Hf2TlC MAX phase: theory against experiment

Lattice constant a
- calculated, r²SCAN: 3.329 Å
- experiment: 3.32 Å (MAX phase)

Density
- calculated, r²SCAN: 13.41 g/cm³
- experiment: 13.65 g/cm³ (M2AX (211 MAX phase), theoretical density from lattice parameters)

Lattice constant c
- calculated, r²SCAN: 14.74 Å
- experiment: 14.63 Å (Cr2AlC type (H-phase))
- experiment: 14.62 Å (MAX phase)